First-principles data

1. Na2 O8 P2 Th1 (space group C2/c, No. 15), neutral P vacancy defect, site 8f at 0.18 0.31 0.15, P-rich: r2SCAN E_form 11.85 eV
2. tantalum triselenide (space group P21/m, No. 11), neutral Se vacancy defect, site 2e at 0.74 0.25 0.61, Se-rich: r2SCAN+rVV10 E_form 1.09 eV
3. Cu4 Si4 Zr3 (space group Immm, No. 71), neutral Zr vacancy defect, site 4j at 0.5 0 0.37, Zr-rich: r2SCAN E_form 2.75 eV
4. Th8Tc3Te4S (space group R-3m), neutral Th vacancy, site 18h at 0.16 0.84 0.1, Th-rich: r2SCAN+rVV10 E_form 2.95 eV
5. wurtzite-stannite Cu2MgSiS4, neutral S vacancy defect, site 2a at 0 0.36 0.89, S-rich: r2SCAN E_form 3.28 eV
6. Be1 Cu1 (space group Pm-3m, No. 221), neutral Be vacancy defect, Be-rich: r2SCAN E_form 1.08 eV
7. F1 Mn1 Sb1 Sr1 (space group P4/nmm, No. 129), neutral Sr vacancy defect, Sr-rich: r2SCAN E_form 4.54 eV
8. PtAs2 (space group Pa-3), neutral Pt vacancy, Pt-rich: r2SCAN E_form 5.22 eV
9. Bi1 In1 S2 (space group C2/m, No. 12), neutral S vacancy defect, site 4i at 0.42 0 0.83, S-rich: r2SCAN+rVV10 (remark: Another defect let the crystal relax to a form that is 5 meV per atom lower, so the crystal may be unstable, though in a metal so small a gain may come from the sampling of k-points) E_form 1.87 eV
10. Al1 Pt3 (space group I4/mcm, No. 140), neutral Al vacancy defect, Al-rich: r2SCAN E_form 3.80 eV
11. Ta3Ga2 (space group P4/mbm), neutral Ga vacancy, Ga-rich: r2SCAN E_form 3.22 eV
12. Ti2CN (space group P4/mmm), neutral Ti vacancy, site 1a at 0 0 0, Ti-rich: r2SCAN E_form 4.97 eV
13. SrGa2As2 (space group P2/m), neutral Sr vacancy, site 1g at 0.5 0 0.5, Sr-rich: r2SCAN E_form 2.98 eV
14. α-WB (space group I41/amd), neutral W vacancy, W-rich: r2SCAN E_form 1.26 eV
15. tetragonal pentatantalum trisilicide, neutral Si vacancy defect, site 4a at 0 0 0.25, Si-rich: r2SCAN E_form 3.14 eV
16. β-iron monoboride, neutral Fe vacancy defect, Fe-rich: r2SCAN E_form 1.79 eV
17. Fe6 Ge6 Nb1 (space group P6/mmm, No. 191), neutral Nb vacancy defect, Nb-rich: r2SCAN E_form 1.47 eV
18. TiP (space group P63/mmc), neutral P vacancy, site 2c at 1/3 2/3 0.25, P-rich: r2SCAN E_form 3.59 eV
19. B2 Fe1 W2 (space group P4/mbm, No. 127), neutral Fe vacancy defect, Fe-rich: r2SCAN E_form 1.80 eV
20. ordered GaSb0.25As0.75 (space group P-43m, No. 215), neutral As vacancy defect, As-rich: r2SCAN+rVV10 E_form 3.19 eV
21. Fe3 H6 Na1 O14 S2 (space group C2, No. 5), neutral S vacancy defect, S-rich: r2SCAN+U E_form 8.80 eV
22. Al11 Cr4 (space group P-1, No. 2), neutral Al vacancy defect, site 2i at 0.06 0.8 0.33, Al-rich: r2SCAN E_form 1.40 eV
23. P12 Ru19 Tb5 (space group P-62m, No. 189), neutral P vacancy defect, site 3f at 0.81 0 0, P-rich: r2SCAN E_form 4.71 eV
24. DyRh2Si2 (space group I4/mmm), neutral Rh vacancy, Rh-rich: r2SCAN E_form 2.84 eV